First-principles data

ωB97X-D3(BJ) gives gaseous Fe(CO)4(NH3) (name: amminetetracarbonyliron) a shortest center-to-ligand Fe-C distance of 1.782 angstrom, a longest center-to-ligand Fe–C distance of 1.808 angstrom, a Fe–N distance of 2.089 angstrom, a θ$_{min}$(C–Fe–C) of 91 deg, a largest angle subtended at Fe by two C atoms of 120 deg and a smallest C–Fe–N valence angle of 89 deg.
DFT-HSE06 gives a Ga$_{\mathrm{Ca}}$ center in calcium difluoride (Fm-3m) (remark: the host's gap may be too narrow; this method missed its lab check) a trap level E$_{t}$ − E$_{v}$ (+/−) of 5.88 eV and a trap depth E$_{c}$ − E$_{t}$ (+/−) of 3.57 eV.
r²SCAN + transition-state theory predicts that H interstitial in amorphous Ga-Zn-O (Ga:Zn = 1:1) (sample #3, 162 atoms) (remark: a learned potential made the glass; the activation energy is too high, to judge by measurements) has a log10 D$_{eff}$ [cm²/s] (T = 100 °C, E$_{F}$ = CBM, trapping at q = -1) of -17.6, a log10 D$_{eff}$ [cm²/s] (T = 200 °C, E$_{F}$ = CBM, trapping at q = -1) of -13.9, a log10 D$_{eff}$ [cm²/s] (T = 300 °C, E$_{F}$ = CBM, trapping at q = -1) of -11.6 and a log10 D$_{eff}$ [cm²/s] (T = 400 °C, E$_{F}$ = CBM, trapping at q = -1) of -9.9.
transition-state theory on r²SCAN+rVV10 gives the reaction MoOCl3* + H2 → MoHCl3(OH)* on methylated amorphous SiO$_{2}$ model of SiOCH (2.8 × 10¹⁴ Si-CH$_{3}$/cm², 1.4 × 10¹⁴ OH/cm²) following chemisorption by O-H* + MoOCl$_{4}$ → O-MoOCl$_{3}$* + HCl (A = 1.45 nm², P = 10 Pa) (remark: not checked against measurements; one patch of a glass that a learned potential made; the reference surface relaxed to a lower form; the slab may have a lower form; with estimated vibrations) a log10(A / s⁻¹) for the reaction from the adsorbed state at 250 °C of 9.9 and a log10 of the first-order rate constant for reaction of the adsorbed species, in s⁻¹, at 250 °C of -9.4.
DFT-PBEsol predicts that perovskite (SrTiO$_{3}$)_8 containing 4 substitutional Ca at Sr positions (one quasi-random cell, (110) film at 0% biaxial strain, space group Pm, pseudocubic axes a ≤ b, single domain at 0 K and fixed strain) (remark: the same calculation in r2SCAN+rVV10 missed its lab check; the perovskite cell's tilts and polarity may come from its cation order; a very soft mode makes the permittivity uncertain normal to the film; for one orientation of the dopants; the cell is polar, so this may be a frozen ferroelectric's response; omits the quantum motion that keeps real SrTiO3 non-polar) has a mean zero-frequency dielectric permittivity ε(0) of 221, an out-of-plane static κ of 204, a static dielectric constant ε$_{0}$ in the a direction of 366, a static permittivity in the b direction of 40.0 and a static dielectric constant along c of 256.
rev-vdW-DF2 gives AlCpI2 adsorbed on Al/Co-terminated CoAl(110) (remark: a bond is so stretched that an adsorbate may be little more than its pieces; close to its periodic image, so may depend on the cell's size) a shortest Al–Co bond length between adsorbate and surface of 2.30 angstrom, a d$_{min}$(Al_ads-Al_surf) of 2.58 angstrom, a shortest C–Co bond length between adsorbate and surface of 2.07 angstrom, a shortest C–Al bond length between adsorbate and surface of 2.35 angstrom, a shortest I–Co bond length between adsorbate and surface of 2.59 angstrom and a shortest I–Al bond length between adsorbate and surface of 3.05 angstrom.
DFT-r2SCAN gives SnO2 (P42/mnm) with As on 6.25% of the Sn sites (1.7×10²¹ cm⁻³) (periodic array of neutral dopants, at the undoped r2SCAN lattice, no spin-orbit coupling) (remark: not checked against measurements) a free-electron density normalized to the dopant density (n/N$_{dop}$) of 1.
HSE06 on r²SCAN geometries predicts that an O atom (bonded to 4 In; to 3 In without the defect; 3.53 Å from the defect) at interstitial H (charge -1; as a hydroxyl; nearest metals In at 2.8 Å, In at 2.8 Å, In at 2.9 Å, In at 3.0 Å and In at 3.1 Å) in amorphous indium gallium zinc oxide with an atomic ratio of In:Ga:Zn = 2:1:1 (remark: such values missed their lab check; a learned potential made the glass; it may ionize in a larger cell; metals trap two of the electrons, and in HSE06 such forms are almost never as stable as charge +1; includes a lasting rearrangement of the glass) has a NQCC C_Q for ¹⁷O of 2.56 MHz.
ωB97M-V/SMD//B3LYP-D4 predicts that H$_{3}$O⁺-mediated Si–N hydrolysis in the SiN_x cluster model Si(NH$_{2}$)$_{2}$F-NHSiH$_{3}$ in aqueous acid (3 additional explicit water molecules, 1 M etchant, associative mechanism) (remark: this method missed its lab check; in ωB97M-V/SMD it lies below a neighboring minimum, so is no barrier from that side) has a ΔG‡ of TS3 (step with 2 H transfers) with respect to the separated reactants at 25 °C of -17.2 kJ mol⁻¹.
DFT-r2SCAN gives an O atom (bonded to 1 Ga and 2 Zn; to 1 In, 1 Ga and 2 Zn without the defect; 2.49 Å from the defect) at an O vacancy (charge 0; the missing O was bonded to 1 In, 1 Ga and 2 Zn; nearest metals In at 1.5 Å, Zn at 2.2 Å, Zn at 2.3 Å, Ga at 2.7 Å and Zn at 3.5 Å) in amorphous indium gallium zinc oxide with an atomic ratio of In:Ga:Zn = 1:1:2 (remark: not checked against measurements; a learned potential made the glass; with the core hole its sign may differ) an O 1s binding energy shift in the initial-state approximation, relative to the O mean in the pristine film of 0.18 eV and an initial-state contribution to the O 1s binding energy shift, referenced to the same atom with no defect present of -0.62 eV.
HSE06 on r²SCAN geometries predicts that a Ga atom (bonded to 4 O; 3.71 Å from the defect) at an O vacancy holding one H (charge +1; as H on metal; the missing O was bonded to 1 Ga and 2 Zn; nearest metals Ga at 1.7 Å, Zn at 1.8 Å, Zn at 2.4 Å, Zn at 3.3 Å and Zn at 3.4 Å) in InGaZnO$_{4}$ (amorphous, low density, 5.53 g/cm³) (remark: such values missed their lab check; a learned potential made the glass) has a ⁷¹Ga QCC (C_Q) of 25.6 MHz.
B2GP-PLYP-D3(BJ)//ωB97X-D3(BJ) gives the gas-phase dissociative electron attachment e⁻ + RuH(PF3)2 → RuH(PF3) + PF3⁻ (remark: not checked against measurements) a 0 K thermochemical threshold energy of 2.14 eV.
CCSD(T)//ωB97X-D3(BJ) predicts that the gas-phase dissociative electron attachment e⁻ + RhMeCl → RhMe + Cl⁻ (remark: not checked against measurements; a ground state's spin is unsure) has a 0 K thermochemical threshold energy of -0.21 eV.
RPA@PBEsol//r²SCAN+rVV10 predicts that H$_{2}$S adsorbed at the hydroxylated (111) facet of bixbyite-structured Y$_{2}$O$_{3}$ bearing 3.1 bridging OH groups per nm² (adsorbed without dissociation, 0.52/nm²) (remark: not checked against measurements; at best metastable, as a reacted form is lower in r2SCAN+rVV10) has an adsorption energy (negative if bound) of -0.43 eV.
r²SCAN+rVV10 predicts that Mg-substituted polar orthorhombic HfO$_{2}$ with Mg on 3.12% of cation sites and 1.56% of the O sites vacant to compensate it ((001) epitaxial film, biaxial strain of +1%, alloy modelled by one Hf$_{31}$MgO$_{63}$ SQS, spatially uniform switching by oxygen transit through the metal planes, via Pbcm) has a V$_{TS}$ per cation of 32.70 Å³ and a theoretical bandgap (at the transition state) of 3.9 eV.
r²SCAN + Boltzmann transport with a constant relaxation time predicts that LuAgSi (P-62m) (r2SCAN structure) (remark: this method missed its lab check on Hall coefficients for a constant mean free path; so anisotropic that a polycrystal's value can lie far from the mean) has a low-field ordinary Hall constant at 295 K for a field applied along the a direction (positive if hole-like) of -43.5 ×10⁻¹⁰ m³/C, a low-field ordinary R$_{H}$ (295 K, H ∥ c) of 62.4 ×10⁻¹⁰ m³/C and a directional mean of the ordinary Hall coefficient for ω$_{cτ}$ ≪ 1 at 295 K (R$_{H}$ < 0 for electrons) of -8.19 ×10⁻¹⁰ m³/C.
r²SCAN+rVV10//rev-vdW-DF2 gives the reaction NH3* + Br* → NH2* + HBr* on Si-terminated hexagonal MoSi2(10-11) (remark: the same calculation in rev-vdW-DF2 missed its lab check; the surface itself rearranges) an activation barrier with respect to the separately adsorbed reactants of 1.61 eV.
r²SCAN-D4//ωB97X-D3(BJ) predicts that the gas-phase dissociative ionization e⁻ + BMe2(NCO) → BMe2 + NCO⁺ + 2 e⁻ (remark: not checked against measurements) has a 0 K thermochemical threshold energy of 17.36 eV.
r²SCAN+rVV10 gives the reaction Si-N + HF → Si-F + H-N of one molecule with one Si-N bond in Si$_{4}$O$_{5}$N$_{2}$ (amorphous) (minimum over the sampled bonds of this type) (remark: this method missed its lab check on reaction energies; a learned potential made the glass) a reaction energy relative to the gas-phase molecule and the pristine glass (negative = exothermic) of -2.89 eV.
ωB97M-V//ωB97X-D3(BJ) gives gaseous Zn(OiPr)2 (name: diisopropoxozinc) (remark: not checked against measurements) a vertical ionization energy of 9.47 eV, an adiabatic ionisation energy of 9.03 eV, an adiabatic electron affinity (EA_a) of 0.42 eV and an E(neutral) − E(anion) at the anion's equilibrium geometry of 1.75 eV.
r²SCAN+rVV10 predicts that wurtzite-structure AlN containing 8.33 at.% magnesium and 8.33 at.% hafnium relative to total cations (stress-free, Al$_{40}$Mg$_{4}$Hf$_{4}$N$_{48}$ SQS supercell, one configuration) has an effective coordination number of nitrogen of 3.9 and a mean interatomic distance from N to its bonded neighbors of 1.914 angstrom.
HSE06 on r²SCAN geometries predicts that a vacant Si site at the Si-core 30° Shockley partial on the (0001) plane of carborundum (P6$_{3}$mc) (4H polytype, Burgers vector 1/3⟨1-100⟩, line along ⟨11-20⟩, glide plane (0001), core structure: glide set, with its core atoms paired along the line, one defect per 12.3 Å of line) (remark: the same calculation in r2SCAN missed its lab check in Si; a neighbour fills the vacancy at the core or in the bulk) has a segregation energy to the dislocation for charge state +1, sign chosen so that positive means attraction of 2.20 eV, a segregation energy to the dislocation for charge state +2, sign chosen so that positive means attraction of 1.98 eV, a segregation energy to the dislocation for charge state -1, sign chosen so that positive means attraction of 2.80 eV and a segregation energy to the dislocation for charge state -2, sign chosen so that positive means attraction of 2.90 eV.
transition-state theory on PBE0-D3(BJ) predicts that the gas-phase reaction MgCp2 + H2O → MgCp(OH) + CpH (remark: not checked against measurements; the saddle lies below the separated products; the barrier from the reactants' complex may be much higher) has a log10 of the reaction frequency per molecule (s⁻¹) in 100 Pa of co-reactant at 200 °C of 1.1, a log10 of the reaction frequency per molecule (s⁻¹) in 100 Pa of co-reactant at 300 °C of 1.5 and a log10 of the reaction frequency per molecule (s⁻¹) in 100 Pa of co-reactant at 400 °C of 1.8.
scalar-relativistic PBE0 gives a two-atom system of uncharged Be and Ne in free space (lowest-energy spin-unrestricted solution found) (remark: unlike r2SCAN's) a N$_{α}$ − N$_{β}$ at R = 0.2 Å of 0.00.